Sn4CGe3 (space group P3m1, trigonal), +3.6% shear strain between [0001] and [1-100] by PBEsol => density of states within about 0.2 eV of the Fermi energy 0.267 states/eV per atom, total energy per atom referenced to zero strain 2.503 meV/atom, τ 0.892 GPa
Ti2Se3 (space group R-3m, rhombohedral), +1% uniaxial strain along [11-20] by r2SCAN+rVV10 => density of states within about 0.2 eV of the Fermi energy 0.770 states/eV per atom, total energy per atom referenced to zero strain 0.579 meV/atom, σ_uniaxial (tensile > 0) 1.082 GPa
AgCu6Ge (space group P-6m2) by SCAN => density of states within about 0.2 eV of the Fermi energy 0.283 states/eV per atom
RhCuSn3 (space group I4mm), on the lattice of RhCuAl3 by PBEsol => density of states within about 0.2 eV of the Fermi energy 0.470 states/eV per atom
Nb2MoCu (space group P4/mmm) by HSE06 => density of states within about 0.2 eV of the Fermi energy 0.613 states/eV per atom, Fermi velocity averaged over the Fermi surface 5.016 10⁵ m/s
NiTaNb2W4 (space group C2/m, monoclinic) by rVV10 => density of states within about 0.2 eV of the Fermi energy 0.827 states/eV per atom
SrMg2Pt (space group Cmcm, orthorhombic) by r2SCAN (remark: doubtful: the k-mesh, or the interpolation on it, may be too coarse) => density of states within about 0.2 eV of the Fermi energy 0.556 states/eV per atom
Nb2CSe2 (space group R-3m, rhombohedral), +1% biaxial strain in the (0001) plane by LDA (remark: doubtful: the average over energy may be far from the value at the Fermi level itself, and can even change the other way) => density of states within about 0.2 eV of the Fermi energy 0.244 states/eV per atom